First-principles data

At the r2SCAN on HSE06 geometries level, Pt on Zr's site in monoclinic ZrO2 in P21/c (charge -1, spin 1/2, about C1 symmetry, nucleus: O with 1 Pt at 2.12 Å and 3 Zr at 2.16 to 2.31 Å, 2.12 Å from the atom with the most spin) (remark: this charge is never the stable one) shows a ¹⁷O quadrupole coupling constant of -4.09 MHz and a Voronoi atomic spin population ρ of 0.011 electrons.